Simulation summary

Q: What does r²SCAN + T-matrix and Boltzmann transport give for the Ni_C defect in 3C-carborundum (q = +2, Ni relaxed into a vacancy–Ni_i-like complex, phonon–electron scattering omitted, n_def = 1 × 10^20 cm^-3) (remark: this method missed its lab check on dopants that give free carriers; the defect's scattering is probably a little low)?
A: The mean phonon relaxation rate due to defect scattering at 2 THz is 1.0 ns⁻¹, the mean phonon relaxation rate due to defect scattering at 3 THz is 21 ns⁻¹, the mean phonon relaxation rate due to defect scattering at 4 THz is 170 ns⁻¹, the mean phonon relaxation rate due to defect scattering at 6 THz is 240 ns⁻¹, the mean phonon relaxation rate due to defect scattering at 8 THz is 170 ns⁻¹ and the mean phonon relaxation rate due to defect scattering at 12 THz is 150 ns⁻¹.